When an O atom (neighbours Ga at 1.80 Å (which has 4 O), Ga at 1.85 Å (4 O), Zn at 2.06 Å (4 O); 3.22 Å from the defect) at an O vacancy (charge +2; the missing O was bonded to 2 Ga and 1 Zn; nearest metals Ga at 1.8 Å, Zn at 2.0 Å, Ga at 2.7 Å, Zn at 3.0 Å and Zn at 3.5 Å) in amorphous indium gallium zinc oxide with an atomic ratio of In:Ga:Zn = 1:3:6 is calculated with HSE06 ΔSCF on r2SCAN geometries (remark: not checked against measurements; a learned potential made the glass; includes a lasting rearrangement of the glass; without the cell's charged background, about 0.2 eV higher per unit of positive charge), the EB(O 1s) − ⟨EB(O 1s, defect-free film)⟩ is 0.03 eV.
When N₂H₄* dissociation to 2 NH₂* on the Mo(110) surface covered with 2.7 CH₂CHCH₂ per nm² (surface cell area 1.12 nm²) is calculated with rev-vdW-DF2 (remark: this method missed its lab check on clean surfaces' barriers), the forward barrier Ea,fwd, referenced to the adsorbed reactant is 0.13 eV, the reverse activation barrier from the separately adsorbed products is 3.15 eV and the ΔEa,app (covered − clean), with gas-phase reference states is 0.49 eV.
When an O atom (bonded to 2 In and 1 Ga; 3.07 Å from the defect) at interstitial H (charge +1; as a hydroxyl; nearest metals In at 2.5 Å, In at 2.7 Å, In at 2.7 Å, Zn at 2.7 Å and Ga at 2.7 Å) in amorphous InGaZnO4 (cooled at 3 K/ps) is calculated with DFT-r2SCAN (remark: not checked against measurements; a learned potential made the glass; without the cell's charged background, about 0.2 eV higher per unit of positive charge; with the core hole its sign may differ), the initial-state oxygen 1s core-electron binding energy minus its mean value in the film without defects is -0.09 eV and the initial-state ΔBE(O 1s) vs. the same atom without the defect is 0.32 eV.
We ran PBE0-D3(BJ)//ωB97X-D3(BJ) on the gas-phase reaction MoOF4 + SiH(OSiH3)3 → MoH(O)F3 + SiF(OSiH3)3 (second reactant: a molecular model of a hydride; surface modeled: silica) (remark: not checked against measurements) and found that its enthalpy of reaction at 298 K is -41.1 kJ/mol.
We ran DLPNO-CCSD(T)/CBS//B3LYP-D4 plus ωB97M-V/SMD solvation on the aqueous cleavage of the Si-Ge bond of SiH2(OH)-GeH3 (a cluster model of SiGe) by F⁻ (3 further explicit waters, etchant at 1 mol/L, associative path) (remark: this method missed its lab check; rough, as its top isn't a saddle; ωB97M-V's barriers for Ge and SiGe are far above those from measured etch rates) and found that its overall free-energy barrier ΔG‡ (25 °C, largest climb from the reactants or any earlier minimum) is 51.4 kJ/mol and its per-bond log10 TST rate (rate in s⁻¹) for 1 M etchant at T = 25 °C is 3.8.
We ran ωB97M-V/SMD//B3LYP-D4 on the cleavage of the Ge-H bond in GeH(GeH₃)₂-H (Ge cluster model) by aqueous OH⁻ (no further explicit waters, etchant at 1 mol/L, direct path with no adduct) (remark: this method missed its lab check; rough, as its top isn't a saddle; with so few waters the separated reactants lie too high, so the etchant seems too reactive; ωB97M-V's barriers for Ge and SiGe are far above those from measured etch rates) and found that its overall free-energy barrier ΔG‡ (25 °C, largest climb from the reactants or any earlier minimum) is 79.9 kJ/mol, its per-bond log10 TST rate (rate in s⁻¹) for 1 M etchant at T = 25 °C is -1.2 and its log_10 of the second-order transition-state theory rate constant per bond in M⁻¹ s⁻¹ (25 °C, dilute limit) is -1.2.
When the gas-phase dissociative ionization e⁻ + AlH2(SMe) → AlH2 + SMe⁺ + 2 e⁻ is calculated with CCSD(T)//ωB97X-D3(BJ) (remark: not checked against measurements), the thermodynamic threshold energy at 0 K is 13.12 eV.
We ran LAK on r2SCAN geometries on an H atom (neighbours Ga at 1.56 Å (which has 3 O); nearest O at 2.74 and 2.89 Å) at an O vacancy holding two H (charge +2; as one H on metal and a hydroxyl; the missing O was bonded to 2 Ga and 2 Zn; nearest metals Ga at 1.8 Å, Zn at 2.6 Å, Zn at 2.9 Å, Ga at 3.0 Å and Zn at 3.1 Å) in a-Ga-Zn-O (cation ratio Ga:Zn = 1:1) (remark: such values missed their lab check, which had only other elements; a learned potential made the glass) and found that its ²H quadrupolar coupling constant (C_Q) is 0.079 MHz and its asymmetry parameter of the nuclear quadrupole interaction is 0.05.
When TiO₂:Y,Ta (rutile, 1 Y_Ti + 1 Ta_Ti in 16 f.u.) (lowest-energy configuration in the search, zero-stress geometry, symmetry Cm, a ≤ b along the parent rutile axes) is calculated with DFT (LDA) (remark: the same calculation in PBEsol on the r2SCAN+rVV10 structure missed its lab check; the rutile cell can't hold a distortion that may lower it), the optical dielectric constant along the a axis is 7.05, the clamped-ion permittivity along the b axis is 7.05 and the ε∞ (E ∥ c) is 8.28.
When the band of the symmetric C-H stretch of CH3 bonded to Si (3 modes per cell) at the reacting site after the step O-H* + SiMe3(NMe2) → O-SiMe3* + HNMe2 on hydroxylated MgO(111), with 13.1 bridging OH per nm² (cell area 0.9 nm²) is calculated with DFT-PBEsol (remark: not checked against measurements; the product may have lower forms), the infrared intensity per cell for polarization perpendicular to the surface is 2.1 km/mol.
When the step in which adsorbed CH₃C(O)NC and adsorbed O react to give adsorbed CH₂C(O)NC and adsorbed OH on Ni(111) is calculated with harmonic transition-state theory on r2SCAN+rVV10//rev-vdW-DF2 (remark: the same calculation in rev-vdW-DF2 missed its lab check on barriers), the log10 k_fwd (s⁻¹ per site, unit coverages) at 200 °C is 1.6, the log10 k_fwd (s⁻¹ per site, unit coverages) at 300 °C is 3.4, the log10 k_fwd (s⁻¹ per site, unit coverages) at 400 °C is 4.7 and the log10 of the reverse rate constant in s⁻¹ at 300 °C, per site at unit coverages is 8.9.
When gaseous ScCl3(NCMe)⁺ (doublet, cation of: (acetonitrile)trichloroscandium) is calculated with ωB97X-D3(BJ), the maximum Hirshfeld atomic spin population for Cl is 0.50 and the Hirshfeld spin population on the acetonitrile ligand is 0.00.
When Al_Hf–V_O pair at the 180° (010) DW in polar o-phase HfO₂ (Pca2_1) (with tetragonal displacements inverted across the wall and no slip of the polar layers, giving local Pbca order, defect associate of charge +1 occupying (0, 0, 0) and (-0.25, -0.25, -0.25) in reduced coordinates of the nonpolar parent, 3-fold coordinated oxygen site, 53 Å² of wall per associate) is calculated with HSE06 on r2SCAN+rVV10 geometries (remark: not checked against measurements; the defect partly reverses its neighbours; the defect changes its form as the wall passes; uncorrected for its images' field, which can attract the wall), the abs(ΔE) between the two domains is 0.241 eV.
When N at the O position in beta-Ga₂O₃ (C2/m) (charge +2, spin 1/2, on the O site with 3 Ga at a mean 1.91 Å, about C1 symmetry, nucleus: Ga with 5 O at 1.90 to 2.00 Å, 2.98 Å from the atom with the most spin) is calculated with DD-PBE0 on HSE06 geometries, the ⁶⁹Ga quadrupole coupling constant is 29.2 MHz and the spin-up minus spin-down electron count in the atom's Voronoi cell is 0.006 electrons.
We ran DFT-r2SCAN on the Σ3 (111)[1-10] symmetric tilt grain boundary in CsCl-type IrAl (tensile test perpendicular to the GB plane at 0 K with fixed in-plane lattice parameters, 32-site bicrystal 4.2 Å wide at its narrowest, GBs 14 Å apart, E_cut = 450 eV) (remark: not checked against measurements; usually a few % past an instability) and found that its peak normal stress σ_max in an ab initio tensile test is 29.2 GPa.
We ran rev-vdW-DF2//r2SCAN+rVV10 on SiMe3(OH) adsorbed on Si(100)-(2×1), with one OH and one H on each dimer, and every OH on the same side of the row (non-dissociative adsorption, θ = 0.85 nm⁻²) (remark: not checked against measurements) and found that its energy of adsorption, negative when adsorption is favorable is -0.82 eV.